r²SCAN+D3(BJ) predicts that C2H3P5O2 (space group P212121) (remark: doubtful: it includes the strain energy of another functional's geometry) has a formation enthalpy of -0.2 eV atom⁻¹.
HSE06 predicts that Ba3Zn2Ge2 (space group Immm) has a formation enthalpy of -0.5 eV atom⁻¹.
AM05 predicts that Ti4InC2O (space group P-6m2) has an average DOS within approximately ±0.2 eV of the Fermi level of 0.366 states/eV per atom.
HSE06+D3 predicts that C6H10ClNPbS2 (space group P-1) has a calculated band-gap energy of 4.2 eV.
r²SCAN+D3(BJ) gives F (fluorine) (space group Cmce) (remark: doubtful) an average volume per atom of 13 Å³/atom.
r2SCAN gives CoNiV2As4 (space group P-3m1) a density ρ of 7.414 g/cm^3, a mean NN distance of 2.404 Å, a unit-cell edge length a of 3.437 Å, a lattice parameter c of 11.37 Å and an average distance from the As site to its 6 nearest neighbors of 2.443 Å.
LDA predicts that Au7Pb (space group Fm-3m) (remark: without LO-TO splitting) has a highest phonon wavenumber at q = 0 (without LO–TO splitting) of 146 cm⁻¹.
WC predicts that Rh2CoBi (space group I4/mmm) has a formation enthalpy of 0.1 eV atom⁻¹.
r2SCAN predicts that Y4AuHg (space group P4/mmm) (constrained to the Y4AuZn lattice) has an average DOS within approximately ±0.2 eV of the Fermi level of 1.651 states/eV per atom, an arithmetic mean of the Voigt and Reuss shear moduli of 26.26 GPa, a modulus of elasticity (Hill average) of 69.35 GPa, an elastic tensor component C11 of 98.31 GPa, an elastic tensor component C12 of 47.60 GPa and an elastic tensor component C13 of 53.44 GPa.
r2SCAN predicts that Ga3BN2P2 (space group P3m1) has an average DOS within approximately ±0.2 eV of the Fermi level of 0.070 states/eV per atom.
PBEsol predicts that Ag2AlGaO4 (space group C2/m) has a density ρ of 6.831 g/cm^3, a mean NN distance of 1.990 Å, a unit-cell edge length a of 5.082 Å, a b of 2.934 Å, a lattice parameter c of 12.27 Å and a β (conventional cell) of 90.00 °.
PET-OMat-S (machine-learned potential) predicts that TiVCr2N4 (space group Pmm2) (remark: without LO-TO splitting) has a highest phonon wavenumber at q = 0 (without LO–TO splitting) of 591 cm⁻¹.
LDA gives PbMgS2 (space group P3m1) (at 2 GPa) a calculated direct band gap of 1.359 eV.
PET-OMat-S (machine-learned potential) gives Hf2IrSi2 (space group P4/mbm) (+4.5% [100]/[001] shear strain) a strain-induced change in total energy of 11.48 meV atom⁻¹ and a shear stress of 4.999 GPa.
r²SCAN+D3(BJ) predicts that Sb2Te3 (antimony telluride) (space group R-3m) (ε_biax = -1.5% in the (10-10) plane) has a lattice parameter c of 58.02 Å, a density ρ of 6.669 g/cm^3, a mean NN distance of 2.992 Å, a minimum first-shell distance around Sb of 2.944 Å, a d_max from Sb to its first coordination shell of 3.196 Å and an ε_⊥ (normal to the (10-10) plane) of 2.260 %. Measurements on unstrained Sb2Te3 (tetradymite, R-3m) find a density of 6.44 g/cm³.
BEEF-vdW predicts that Pb4Hf3RuO12 (space group P4/mmm) has an average DOS within approximately ±0.4 eV of the Fermi level of 0.233 states/eV per atom.